DFT results

| formula | symmetry | system | method | remark | result |
|---|---|---|---|---|---|
| a Ga vacancy near the interface of pseudomorphic Al0.25Ga0.75N on GaN(0001) | - | 4.2 Å into the GaN from interface 2, the N face, (000-1), of GaN against Al0.25Ga0.75N, at a site bonded to 4 N | DFT-r2SCAN | one site in one model; one charge is only metastable; the defect moves or rebonds away from this site; includes a wider rearrangement of the stack; the same calculation in HSE06 missed its lab check | Fermi level position above the GaN VBM where the stable charge state changes between +4 and +3 -0.41 eV |
| the reaction N2H4* → 2 NH2* on Mo(110) precovered with 1.1 C6H6 per nm² | - | 1.75 nm² cell | rev-vdW-DF2 | this method missed its lab check on clean surfaces' barriers; any barrier to entering the layer is left out | ETS relative to the gas-phase reactant -1.11 eV |
| t-HfO2 (101) slab in vacuum (P42/nmc, 8 cation layers) | - | indexed with a = 3.6 Å, b = 3.6 Å, c = 5.2 Å, coverage of 4 H2O per 45 Å² on each surface | r²SCAN+rVV10 | not checked against measurements; it may have no barrier to the lower form; only metastable | mean cation–OH bond distance for 3-fold coordinated OH at the surface 2.34 angstrom; ⟨q_Bader⟩ of μ_3-OH at the surface -0.71 e; average bond length of surface H2O bonded to 1 metal atom 2.41 angstrom; mean Bader charge of surface μ_1-H2O -0.02 e |
| a-Al2O3 with OH (reconstructed) + 5.4 HF nm⁻² | - | recoil ejection of AlF2 from the surface, AlF2 launched outward along the surface normal with 10.2 eV, all its atoms at one velocity, 2 Al-O and 1 Al-F surface bonds, Al 1.29 Å below the highest atom, 1.11 nm² cell at 0 K, single run, the outgoing fragment being the kicked atoms with any ligands still hanging on, minus any that broke away | r²SCAN molecular dynamics | may be off, as the trajectory didn't conserve energy well; a learned potential made the glass | height of the departing fragment above its starting position at 10.3 fs 0.55 angstrom; height of the departing fragment above its starting position at 20.8 fs 1.06 angstrom; height of the departing fragment above its starting position at 32.8 fs 1.54 angstrom; height of the departing fragment above its starting position at 47.8 fs 2.02 angstrom; height of the departing fragment above its starting position at 65.8 fs 2.51 angstrom; height of the departing fragment above its starting position at 98.17 fs 3.00 angstrom |
| wurtzite GaN | P63mc, no. 186 | hydrogen–arsenic defect pair (H_{i}–As_{N}), charge 0, spin 1/2, about Cs symmetry, nucleus: As with 4 Ga at 2.27 to 2.30 Å, part of the defect, 3.21 Å from the atom with the most spin | PBEsol on HSE06 geometries | this charge is never the stable one; the sign means little, as η is near 1 | quadrupole coupling constant e²qQ/h of ⁷⁵As 14.2 MHz |
| an O vacancy with added 2 F near the interface of SiO2 on the polar faces of 4H-SiC | - | 5.0 Å into the amorphous SiO2 from interface 1, the Si face, (0001), of 4H-SiC against SiO2 | DFT-HSE06 | one site in one model; shallow levels aren't counted | stable charge state across the 4H-SiC band gap 0.00 e |
| bare AlN(10-10) | - | band of the symmetric C-H stretch of CH3 bonded to N (6 modes per cell) at the reacting site after the step Hf(NMe2)4 → Hf(NMe2)3* + NMe2*, lateral cell size 0.9 nm² | r²SCAN+rVV10 | not checked against measurements; the product may have lower forms | IR band intensity per simulation cell (electric field along the surface normal) 98 km/mol |
| CH3CH2O/Pt(111) adsorption system | - | - | r²SCAN+rVV10//rev-vdW-DF2 | the same calculation in rev-vdW-DF2 missed its lab check | formation energy relative to CH4(g), H2O(g) and H2(g) 1.80 eV |
| ZrB2 | P6/mmm, no. 191 | K in solid solution, Δμi ≤ 0 and vacancy E_f ≥ 0 as the only bounds on the rich limits, no limits from other compounds | RPBE on r²SCAN geometries | the same calculation in r2SCAN missed its lab check; may not be converged with the cell's size; this route is in doubt | activation energy for Zr-vacancy-mediated diffusion at equilibrium under Zr-rich conditions, referenced to the most stable site 10.19 eV; Q (V_Zr mechanism, equilibrium, B-rich, from the most stable site) 7.20 eV |
| surface reaction HCOOH_ads → CHOH_ads + O_ads on Ru(0001) with 5.9 × 10¹⁴ cm⁻² of preadsorbed CH3 | - | simulation cell of 1.02 nm² in the surface plane | RPBE//rev-vdW-DF2 | not checked against measurements; an adsorbed state may be short-lived | reaction energy with each species adsorbed separately 0.27 eV |
| CuAl2 | I4/mcm, no. 140 | titanium atoms randomly occupying aluminum lattice sites, 9% of Al sites, equivalent to 6.2 per 100 total lattice sites, no thermal vibrations, isotropic average | r²SCAN + Kubo-Greenwood on PBEsol geometries | - | residual resistivity ρ0 64.3 μΩ·cm; concentration-normalised residual resistivity of the defects 10 μΩ cm per % of sites |
| α-cristobalite SiO2(101) with 4.9 single silanols per nm² | - | C atom (in C3H8O3V; bonded to 3 H and C; one of 2 alike) of the adsorbed product of the step O-VO(OiPr)2* + H2O → O-VO(OH)(OiPr)* + iPrOH (earlier: VO(OiPr)3 binds at O-H and loses OiPr as iPrOH), coverage 0.61 per nm² | HSE06 ΔSCF on r²SCAN+rVV10 geometries | not checked against measurements; the product may have lower forms | core-level C 1s binding-energy shift (relative to C bonded to 3 H and C in gaseous VO(OiPr)3) -0.21 eV |